Calculated properties

Formula, Symmetry, Case, Method, Remark, Substitution energy [eV]
tetragonal In3Ga2P4As, I-4m2, "Sn_In center (next to 2 As and 2 P), sublattice concentration 1/9", MACE-MPA-0 (machine-learned potential), -, 0.6
monoclinic W5Si3, C2/c, "Ag_W center (15-fold site), sublattice concentration 1/20", AM05, doubtful: it includes the strain energy of another functional's geometry, 1.9
Ga2Al3N2P3, P1, "Si substituting for Al (site 2 of 3), 1 in 9", PBEsol, doubtful, 0.9
MgP2, Cmce, "Pb substituting for P (3-fold site), 1 in 48", r2SCAN+rVV10, -, 2.2